Computed values

DFT (PBEsol) run on Cs₂AuSb in Cmcm, orthorhombic finished: polycrystalline transverse sound velocity = 0.914 km s⁻¹, θD from the mean sound velocity = 89.03 K
r2SCAN meta-GGA run on CuIr7 in Fm-3m finished: polycrystalline transverse sound velocity = 2.943 km s⁻¹, θD from the mean sound velocity = 405.1 K
DFT (PBEsol) run on Al3PAs2 in I-4m2 finished: polycrystalline transverse sound velocity = 3.552 km s⁻¹, θD from the mean sound velocity = 419.6 K
DFT (PBEsol) run on OsPt₄Ni₃ in I4/mmm, tetragonal finished: polycrystalline transverse sound velocity = 2.563 km s⁻¹, θD from the mean sound velocity = 361.0 K
DFT (PBEsol) run on URuAl5 in P4/mmm (remark: not the ground state) finished: polycrystalline transverse sound velocity = 3.479 km s⁻¹, θD from the mean sound velocity = 440.1 K
MACE-MPA-0 (machine-learned potential) run on BaAg₂SiS₃Se in P2₁, monoclinic finished: polycrystalline transverse sound velocity = 1.734 km s⁻¹, θD from the mean sound velocity = 198.7 K
r2SCAN meta-GGA run on Ca2CoPt3 in C2/m finished: polycrystalline transverse sound velocity = 2.256 km s⁻¹, θD from the mean sound velocity = 286.4 K
DFT (PBEsol) run on ScAg2InS4 in P2/m finished: polycrystalline transverse sound velocity = 1.523 km s⁻¹, θD from the mean sound velocity = 180.7 K
MACE-MPA-0 (machine-learned potential) run on Pb₅SSe₂Te₂ in R3m, rhombohedral finished: polycrystalline transverse sound velocity = 1.660 km s⁻¹, θD from the mean sound velocity = 174.2 K
DFT (PBEsol) run on Ni2CuSn in P4/mmm, on the lattice of Pd2CuSn finished: polycrystalline transverse sound velocity = 2.065 km s⁻¹, θD from the mean sound velocity = 277.4 K
DFT (PBEsol) run on BeFe₂Si in P4/mmm, tetragonal finished: polycrystalline transverse sound velocity = 4.527 km s⁻¹, θD from the mean sound velocity = 707.8 K
r2SCAN meta-GGA run on Fe₃Pt₁₂Cu in P4/mmm, tetragonal (remark: not the ground state) finished: polycrystalline transverse sound velocity = 2.205 km s⁻¹, θD from the mean sound velocity = 301.5 K
DFT (PBEsol) run on MgZn₅S₆ in C222, orthorhombic, same cell size and shape as MgCd₅S₆ finished: polycrystalline transverse sound velocity = 2.852 km s⁻¹, θD from the mean sound velocity = 320.8 K
HSEsol run on Sr2AuAl in Amm2 finished: polycrystalline transverse sound velocity = 1.572 km s⁻¹, θD from the mean sound velocity = 166.6 K
rev-vdW-DF2 run on zirconium in Fm3̄m, cubic finished: polycrystalline transverse sound velocity = 2.104 km s⁻¹, θD from the mean sound velocity = 248.3 K [expt.: Zr (P63/mmc): transverse speed of sound 2.25 km/s (polycrystal, 293 K), Debye temperature 280 K (calorimetric, Debye specific-heat fit)]
DFT (PBEsol) run on NpSbS in P4/nmm, tetragonal finished: polycrystalline transverse sound velocity = 2.388 km s⁻¹, θD from the mean sound velocity = 280.5 K
DFT (PBEsol) run on FeIr₄In₃ in P4/mmm, tetragonal finished: polycrystalline transverse sound velocity = 2.171 km s⁻¹, θD from the mean sound velocity = 290.0 K
r2SCAN meta-GGA run on VAg₂ in Immm, orthorhombic (remark: not the ground state; doubtful) finished: polycrystalline transverse sound velocity = 2.353 km s⁻¹, θD from the mean sound velocity = 313.9 K
HSE06 hybrid DFT run on HfFeIr₂ in P4/mmm, tetragonal (remark: doubtful: the cell isn't fully relaxed) finished: polycrystalline transverse sound velocity = 1.340 km s⁻¹, θD from the mean sound velocity = 182.4 K
r2SCAN meta-GGA run on LaFe2Si in P63/mmc finished: polycrystalline transverse sound velocity = 2.303 km s⁻¹, θD from the mean sound velocity = 287.3 K
MACE-MPA-0 (machine-learned potential) run on Sc₂InGaO₆ in R3, rhombohedral, R3 configuration, 67% heteroatomic pairs finished: polycrystalline transverse sound velocity = 3.585 km s⁻¹, θD from the mean sound velocity = 511.7 K